At the HISS level, a Ga vacancy with added 2 H near the interface of Al2O3 on As-terminated In0.5Ga0.5As(001) (5.4 Å into the In0.5Ga0.5As from interface 1, the upper As-terminated (001) face of In0.5Ga0.5As against Al2O3) (remark: one site in one model; shallow levels aren't counted) shows a lowest-energy charge state with the Fermi level at the In0.5Ga0.5As valence band edge of 1 e and a most stable defect charge when the Fermi energy is at the bottom of the In0.5Ga0.5As conduction band of -1 e.